DFT results

| Formula | Case | Functional | Remark | net growth per cycle of iridium at a deposition temperature of 300 °C [atoms/nm²] | net growth per cycle of iridium at a deposition temperature of 400 °C [atoms/nm²] |
|---|---|---|---|---|---|
| thermal ALD of Ir on Ir(211) from Ir(CH2CHCH2)(CO)3, then H2O | doses: 10 Pa for 2 s then 100 Pa for 10 s, with 5 s purges | a mean-field microkinetic model on r2SCAN+rVV10//rev-vdW-DF2 (worse than guessing on published processes) | this model missed its lab check; every site acts as a step edge in the model; the precursor already loosens a ligand as it lands; the model has no sink for the precursor's carbon, so any that stays limits growth; unlimited, CVD-like growth from an endless supply of gas, with solid C favoured | 530 | 380 |